According to PBE+U, orthorhombic potassium manganese nickel oxide K₂MnNiO₃ (P2₁2₁2₁) has a lattice constant a of 6.489 Å, a lattice constant b of 6.559 Å and a lattice constant c of 10.63 Å.
According to DFT-LDA, Pd2Si (P-62m) (-3% biaxial strain in the (0001) plane) has a lattice constant a of 6.222 Å, a lattice constant c of 3.600 Å, a density of 9.943 g/cm³, a mean distance to the nearest neighbour of 2.386 Å, a shortest distance from Si to its first shell of neighbours of 2.328 Å and a longest distance from Si to its first shell of neighbours of 2.623 Å. In the lab, unstrained Pd2Si (Fe2P type, P-62m) shows a = 6.493 Å and a density of 9.589 g/cm³ (X-ray density).
At the DFT (PBEsol) level, a free-standing 2D crystal of ordered MoS₀.₅Se₁.₅ shows a lattice constant a of 3.236 Å, a lattice constant b of 5.600 Å, a mean distance to the nearest neighbour of 2.453 Å, a height between the outermost atoms of 3.381 Å, a shortest distance from Mo to its first shell of neighbours of 2.388 Å and a longest distance from Mo to its first shell of neighbours of 2.523 Å.
According to DFT (PBEsol), tetragonal CuIn₂PS₂ (I4̄m2) has a lattice constant a of 4.017 Å, a lattice constant c of 16.59 Å, a density of 4.819 g/cm³, a mean distance to the nearest neighbour of 2.408 Å, a shortest distance from In to its first shell of neighbours of 2.505 Å and a longest distance from In to its first shell of neighbours of 2.515 Å.
According to r2SCAN meta-GGA, monoclinic bismuth ruthenium cobalt oxide Bi₂RuCoO₆ (C2/m) (at a pressure of 3 GPa) has a lattice constant a of 5.709 Å, a lattice constant b of 5.344 Å, a lattice constant c of 7.986 Å, a density of 9.187 g/cm³, a mean distance to the nearest neighbour of 2.009 Å and a mean distance from the Co site to its 6 nearest neighbours of 1.973 Å.
At the DFT (PBEsol) level, hexagonal TaNbCN (P6₃mc) ((0001) plane strained biaxially by -0.8%) shows a lattice constant a of 3.076 Å, a lattice constant c of 10.60 Å, a density of 11.47 g/cm³, a mean distance to the nearest neighbour of 2.175 Å, a shortest distance from N to its first shell of neighbours of 2.258 Å and a longest distance from N to its first shell of neighbours of 2.315 Å.
According to DFT (PBEsol), a sheet of VSe2 has a lattice constant a of 3.265 Å, a mean distance to the nearest neighbour of 2.462 Å, a height between the outermost atoms of 3.167 Å, a shortest distance from V to its first shell of neighbours of 2.462 Å and a longest distance from V to its first shell of neighbours of 2.462 Å.
According to DFT (PBEsol), tetragonal In₃P₂As (I4̄m2) has a lattice constant a of 4.210 Å, a lattice constant c of 17.81 Å, a density of 5.062 g/cm³ and a mean distance to the nearest neighbour of 2.566 Å.
At the r2SCAN meta-GGA level, orthorhombic silicon carbide (Pmm2) ((010) plane strained biaxially by +1.2%) shows a lattice constant a of 2.930 Å, a lattice constant b of 6.690 Å, a lattice constant c of 4.412 Å, a density of 3.079 g/cm³, a mean distance to the nearest neighbour of 1.829 Å and a shortest distance from C to its first shell of neighbours of 1.602 Å. Experiment gives unstrained SiC (2H, P63mc) a density of 3.214 g/cm³.
At the DFT (PBE) level, tetragonal hafnium chromium antimonide Hf₁₀CrSb₅ (I422) shows a lattice constant a of 11.02 Å and a lattice constant c of 5.579 Å.
At the DFT (PBE) level, rhombohedral hafnium tin sulfide HfSn₃S₈ (R3̄m) shows a lattice constant a of 7.471 Å, a lattice constant c of 18.14 Å, a density of 4.494 g/cm³ and a mean distance to the nearest neighbour of 2.588 Å.
At the DFT-LDA level, tetragonal lutetium gallium scandium oxide Lu₂GaScO₆ (P4/mmm) (at a pressure of 10 GPa) shows a lattice constant a of 3.783 Å, a lattice constant c of 7.461 Å, a density of 8.717 g/cm³, a mean distance to the nearest neighbour of 2.008 Å and a mean distance from the Lu site to its 12 nearest neighbours of 2.663 Å.